RuNi2Co2 (R-3m, #166) by PET-OMat-S (machine-learned potential) (remark: not the ground state; without LO-TO splitting) → highest zone-center phonon 279 cm-1
NbTa2PS10 (Pmm2, #25), at 1.5 GPa by r²SCAN (remark: doubtful: the cells may differ in a second way, such as a distortion that only some of them made, so their differences needn't come from the stated change) → volume 21.5 Å³/atom
Pd4LaGd (F-43m, #216), (001) biaxial strain, ε∥ = +2%, ε⊥ = 0 by PBEsol → mean distance to the nearest neighbour 2.885 Å, shortest distance from La to its first shell of neighbours 3.195 Å, longest distance from La to its first shell of neighbours 3.368 Å
Ni3Co (Cmmm, #65) by MACE-MPA-0 (machine-learned potential) → lowest optical phonon at the zone centre (negative if imaginary) 127.5 cm⁻¹
Ge2SbAsTe5 (P3m1, #156) by HSEsol (remark: doubtful: the step to a band edge, which was taken from another method's bands, may not hold here) → theoretical smallest direct gap 0.418 eV
Nb3Hf2C2N3 (R3m, #160), at 6 GPa by r²SCAN (remark: doubtful: two programs disagree under PBEsol) → lattice constant c 38.51 Å
InGa6As7 (R3m) by PBEsol → lattice constant a 4.046 Å, lattice constant c 69.50 Å, density 5.348 g/cm³, mean distance to the nearest neighbour 2.460 Å, shortest distance from As to its first shell of neighbours 2.440 Å, longest distance from As to its first shell of neighbours 2.626 Å
Cu2NiPt (C2/m, #12), (010) plane strained biaxially by -1.5% by PET-OMat-S (machine-learned potential) → energy relative to the unstrained cell 5.668 meV/atom, mean in-plane stress, positive in tension -4.840 GPa
YFeO3 (Pm-3m) by PBE → elastic constant C12 124.7 GPa, elastic constant C44 62.38 GPa, Poisson's ratio (Hill average) 0.328, longitudinal speed of sound in a polycrystal 6.790 km/s, transverse speed of sound in a polycrystal 3.438 km/s, elastic Debye temperature 520.6 K [observed: YFeO3 (Pnma): longitudinal speed of sound 6.9 km/s (single crystal), transverse speed of sound 4000 m/s, or 4 km/s]
CdMg4S5 (P3m1) by PBEsol → formation energy -1.26 eV/atom
MgSiO3 (magnesium metasilicate) (C2/m, #12), (001) plane strained biaxially by +3% by PBEsol → lattice constant a 12.90 Å, lattice constant b 2.989 Å, lattice constant c 5.546 Å, density 3.166 g/cm³, mean distance to the nearest neighbour 1.714 Å, shortest distance from Mg to its first shell of neighbours 1.991 Å [observed: unstrained MgSiO3 (enstatite, Pbca): density 3.21 g/cm³ (specific gravity)]
Mn3CoLi2O8 (R3m, #160), (0001) plane strained biaxially by +0.5% by PBEsol → lattice constant a 5.720 Å, lattice constant c 14.04 Å, density 4.579 g/cm³, mean distance to the nearest neighbour 1.888 Å, shortest distance from Co to its first shell of neighbours 1.879 Å, longest distance from Co to its first shell of neighbours 1.947 Å
WSSe (P-6m2) by PET-MAD-S 1.6+D3(BJ) (machine-learned potential) → volume 19.3 Å³/atom
ZrTa2C3 (I4/mmm, #139), in the Hf2ZrC3 lattice by PBEsol (remark: doubtful) → Drude plasma energy (mean over directions) 6.346 eV, Drude plasma energy (along c) 6.530 eV
RuTiW2O8 (P2/m, #10), (001) plane strained biaxially by +2% by PBE → lattice constant a 4.925 Å, lattice constant b 2.923 Å, lattice constant c 9.391 Å, density 7.921 g/cm³, mean distance to the nearest neighbour 1.963 Å, shortest distance from Ru to its first shell of neighbours 2.040 Å
AuNa2P (Cmcm, #63), under uniaxial strain of -0.5% in the [001] direction by PET-MAD-S 1.6 (machine-learned potential) → lowest optical phonon at the zone centre (negative if imaginary) 56.09 cm⁻¹
Cu2AlGaO4 (P-3m1), at 3 GPa by PBEsol → lowest optical phonon at the zone centre (negative if imaginary) 58.89 cm⁻¹
Bi4SnEu2K4 (Cm, #8) by PBE+U → formation energy -0.52 eV/atom
PbHfBa2O6 (P4/mmm, #123), under uniaxial strain of -2.4% in the [001] direction by PBEsol (remark: doubtful) → hole mass (harmonic mean over directions) 1.380 m_e
ordered AlSe0.5S0.5 (Pmn21, #31), under uniaxial strain of +0.8% in the [100] direction by PBE → lattice constant a 3.775 Å, lattice constant b 9.345 Å, lattice constant c 5.783 Å, density 2.686 g/cm³, mean distance to the nearest neighbour 2.389 Å, shortest distance from Se to its first shell of neighbours 2.455 Å
ordered Hf0.125Ti0.875Si (Pm, #6), (001) plane strained biaxially by -1.5% by PET-OMat-S (machine-learned potential) → energy relative to the unstrained cell 5.783 meV/atom, mean in-plane stress, positive in tension -4.117 GPa
MgP2O6 (magnesium metaphosphate) (C2/c, #15) by MACE-MPA-0 (machine-learned potential) → volume 11.7 Å³/atom
In3Lu (Pm-3m, #221) by PBE (remark: doubtful) → density 8.794 g/cm³
Pb3CaI8, 2D sheet, in-plane strain: +0.75%, biaxial by PBE (remark: without LO-TO splitting) → highest zone-center phonon 161 cm-1